Simulation summary

orthorhombic Ir4ZnB3 (No. 47), (001) slab; RPBE (remark: on (001), C next to Zn, H to Ir); RPBE energy of CH4 fragments coadsorbed on neighboring sites: 0.46 eV
monoclinic Sc8Ni2Ru (No. 12), (201) slab; RPBE (remark: on (201), C next to Sc, H to Ru and Sc); RPBE energy of CH4 fragments coadsorbed on neighboring sites: -0.40 eV
rhombohedral Ta5Ni8 (No. 166), (0001) slab; RPBE (remark: on the second side of (0001), next to Ni and Ta); RPBE energy of CH4 fragments coadsorbed on neighboring sites: -0.37 eV
orthorhombic LiGe2N3 (No. 36), (110) slab; RPBE (remark: on (110), C next to Ge, H to N); RPBE energy of CH4 fragments coadsorbed on neighboring sites: -1.22 eV